Computed values

* chlorine-terminated m-HfO$_{2}$($\bar{1}$11) with a Cl surface density of 9.2 nm⁻², reaction Hf(HCOO)2* + 2 Cl* → Hf vacancy + HfCl2(HCOO)2(g) at a top Hf atom (originally bonded to 4 O and 3 Cl), 1.31 nm² surface cell: rev-vdW-DF2//r2SCAN+rVV10 (remark: not checked against measurements; includes the strain of a crowded layer; may include a rearrangement of the surface) desorption energy of the etch product 2.64 eV